DFT results

crystal	space group	method	result
Hf3Rh4Ge2Si2	Immm	r²SCAN	single-crystal elastic constant C44 84.7 GPa; single-crystal elastic constant C55 83.6 GPa; single-crystal elastic constant C66 119 GPa
Mo₃MnAl₂C₂	P3m1, #156	r²SCAN	single-crystal elastic constant C11 322 GPa; single-crystal elastic constant C12 85.9 GPa; single-crystal elastic constant C13 126 GPa; single-crystal elastic constant C33 303 GPa; single-crystal elastic constant C44 134 GPa; single-crystal elastic constant C14 0.5 GPa
TlSO₃F	Pnma, #62	r²SCAN	single-crystal elastic constant C44 3.5 GPa; single-crystal elastic constant C55 7.8 GPa; single-crystal elastic constant C66 11.2 GPa
ZnRhF₇	Imma, #74	r²SCAN	single-crystal elastic constant C11 89.3 GPa; single-crystal elastic constant C12 30.0 GPa; single-crystal elastic constant C13 11.3 GPa; single-crystal elastic constant C22 63.5 GPa; single-crystal elastic constant C23 12.5 GPa; single-crystal elastic constant C33 11.0 GPa